Calculated properties

TiTaC in R3m, no. 160
functional: PET-OMat-S (machine-learned potential)
formation energy: -0.61 eV atom⁻¹

AlInScN$_3$ in P3m1, no. 156
functional: DFT-PBEsol
formation energy: -1.01 eV atom⁻¹

antiperovskite InTi$_3$C
functional: DFT-PBE
formation energy: -0.59 eV atom⁻¹

Nb$_3$HfN$_4$ in P$\bar{6}$m2, no. 187
functional: PET-MAD-S 1.6 (machine-learned potential)
formation energy: -1.49 eV atom⁻¹

WZrC in P3m1, no. 156
functional: PET-OMat-S (machine-learned potential)
formation energy: -0.39 eV atom⁻¹

NbIr3 in Pm-3m
functional: DFT-PBEsol
formation energy: -0.62 eV atom⁻¹

Na2LiSb in P63mc
functional: BLYP+D3(BJ)
formation energy: -0.61 eV atom⁻¹

Mo$_2$Ti$_4$CN in P$\bar{3}$m1, no. 164
functional: DFT (LDA)
remark: doubtful: it includes the strain energy of another functional's geometry
formation energy: -0.74 eV atom⁻¹